DFT results

Task: estimate the rev-vdW-DF2 result for cyclo-C(CF$_{3}$)CHC(CF$_{3}$)OSiO_ads at the Ir(111) surface.
Answer: d(C_ads–Ir_surf), shortest 2.17 Å, d(O_ads–Ir_surf), shortest 2.26 Å, d(Si_ads–Ir_surf), shortest 2.32 Å, longest intra-adsorbate F-C bond length 1.36 Å, d$_{max}$(C-C) within the adsorbate 1.55 Å and longest intra-adsorbate C-O bond length 1.47 Å